First-principles data

Within DFT (r2SCAN), Y2ScSnC (space group P4/mmm, tetragonal) is found to have a shear modulus of elasticity of 72.3 GPa, a modulus of elasticity of 172 GPa, a negative ratio of transverse to axial strain of 0.19, a mass density of 5.39 g/cc, a bulk modulus −V(∂P/∂V) of 92.4 GPa and an elastic anisotropy (universal index) of 0.09.
Within DFT (r2SCAN), Mg2NbPd3Sb3 (space group Cc) is found to have a number of 5p electrons per antimony atom in filled states of 3.9 and an occupied Sb 5p band centre relative to the VBM of -3.48 eV.
Within DFT (r2SCAN), Cu2SnF8 (space group C2/m, monoclinic) is found to have a minimum copper–fluorine bond distance d_min of 1.85 angstrom and a minimum tin–fluorine bond distance d_min of 1.97 angstrom.
ScAmO3 (space group Pnma) was studied in r2SCAN shifted to the HSE06 gap, where its direct absorption onset at α = 1 μm⁻¹ equals 2.97 eV, its calculated excess of the optical onset over the energy gap equals 0.10 eV, its direct absorption onset at α = 10 μm⁻¹ equals 3.08 eV, its linear absorption coefficient (direct transitions, 589 nm) equals 0.00 per μm and its maximum theoretical PV efficiency for a 0.5-micrometer-thick absorber (direct absorption only) equals 4.9 %.
Within DFT (r2SCAN), Sc2Nb3Si3 (space group Amm2, orthorhombic) is found to have an absorptive part of the interband relative permittivity at 3 eV of 14 and an absorptive part of the interband relative permittivity at 5 eV of 11.
Within DFT (r2SCAN), CePd2Al (space group Pnma) is found to have a mass density of 8.10 g/cc.
Within hybrid DFT (HSE06), C7H5BrN2S (space group P-1) is found to have a calculated bandgap of 4.6 eV.
sodium phosphanide (space group C2/c, monoclinic) was studied in r2SCAN with spin–orbit coupling, where its SOC-induced valence-band spin splitting equals 0.00 meV, its valence-band spin-splitting strength α_v equals 0.00 eV Å, its spin-splitting energy ΔE (CB) equals 0.00 meV and its CB spin-splitting coefficient α equals 0.00 eV Å.
ordered Mg0.5Zn0.5Te (space group P-4m2, tetragonal) was studied in r2SCAN+rVV10, where its C11 equals 73.5 GPa, its C12 equals 21.9 GPa, its C13 equals 37.1 GPa, its C33 equals 62.3 GPa, its C44 equals 22.7 GPa and its C66 equals 10.3 GPa.
Within r2SCAN shifted to the HSE06 gap, Na2LaNpO6 (space group P21/c, monoclinic) is found to have an index of refraction at 19° to the a-axis for a wavelength of 589 nm of 2.10, an index of refraction at 589 nm for light polarized 54° from the c-axis of 2.10 and a real part of the refractive index for E ∥ b at 589 nm of 2.11.
Within DFT (r2SCAN), K2PbIn2O6 (space group C2/m) is found to have an energy above hull (E_hull) of 0.0 meV atom⁻¹, an atomisation energy per atom of 4.02 eV/atom, a mass density of 5.74 g/cc and a formation energy with SOC of -1.602 eV/atom.
K2SrBr2Cl2 (space group C2/m) was studied in r2SCAN with spin–orbit coupling, where its SOC-induced valence-band spin splitting equals 0.00 meV, its valence-band spin-splitting strength α_v equals 0.00 eV Å, its spin-splitting energy ΔE (CB) equals 0.00 meV and its CB spin-splitting coefficient α equals 0.00 eV Å.
Sc4Mg3In (space group R-3m) was studied in DFT (r2SCAN), where its E_f equals -0.2 eV/atom.
Within DFT (r2SCAN), HfMn4Ga (space group F-43m, cubic) is found to have a DOS at the Fermi level of 0.57 per eV per atom.
Ba9Ca3Mo4N16 (space group P21, monoclinic) was studied in DFT (r2SCAN), where its m_e* along a equals 0.64 m0, its m_e* along b equals 0.90 m0 and its electron m* (∥ c) equals 4.3 m0.
Within DFT (r2SCAN), BaCaZn2Si2 (space group P-3m1, trigonal) is found to have a bulk modulus of 54 GPa.
Within DFT (r2SCAN), YScAgAu (space group F-43m, cubic) is found to have a shear modulus of elasticity of 25.2 GPa, a modulus of elasticity of 69.1 GPa, a negative ratio of transverse to axial strain of 0.37, a mass density of 8.46 g/cc, a bulk modulus −V(∂P/∂V) of 91.5 GPa and an elastic anisotropy (universal index) of 0.02.
Within DFT (r2SCAN), Sc6Ga2Al (space group Immm) (remark: metallic, and in good metals electrons carry most of the heat) is found to have a ratio of bulk modulus to shear modulus of 1.45, a speed of sound (longitudinal) of 6.14 km/s, a transverse speed of sound of 3.68 km/s, a mean sound velocity v_m of 4.07 km/s, a θ_D of 435 K and a minimum lattice thermal conductivity of 0.97 W/m-K.
La2Ir2Al (space group C2/c, monoclinic) was studied in DFT (r2SCAN), where its PDOS(E_F) of lanthanum 5d orbitals per eV per atom of La equals 0.43, its PDOS(E_F) of lanthanum 4f orbitals per eV per atom of La equals 0.057, its PDOS(E_F) of iridium 5d orbitals per eV per atom of Ir equals 0.25 and its PDOS(E_F) of aluminum 3p orbitals per eV per atom of Al equals 0.37.
RbGe2SiP3 (space group Pmc21) was studied in r2SCAN+rVV10, where its energy above hull (E_hull) equals 56 meV atom⁻¹, its atomisation energy per atom equals 3.75 eV/atom and its mass density equals 3.23 g/cc.
Within DFT (r2SCAN), Cu3(PF6)F6 (space group Im-3m, cubic) is found to have a magnetization M of 0.0 μ_B/atom.
Pb3GaCl7 (space group C2/m) was studied in r2SCAN with spin–orbit coupling, where its band gap E_g including spin-orbit coupling (r2SCAN) equals 2.91 eV.
ZnGa2 (space group I4/mmm, tetragonal) was studied in DFT (r2SCAN), where its number of 3d electrons per zinc atom in filled states equals 10, its occupied Zn 3d band center relative to the Fermi level equals -7.79 eV, its number of 4s electrons per gallium atom in filled states equals 1.3, its occupied Ga 4s band center relative to the Fermi level equals -5.57 eV, its number of 4p electrons per gallium atom in filled states equals 2.2 and its occupied Ga 4p band center relative to the Fermi level equals -4.42 eV.
AgMgRuF6 (space group P-31c, trigonal) was studied in DFT (r2SCAN), where its on-site magnetic moment m_Ru equals 0.66 μ_B.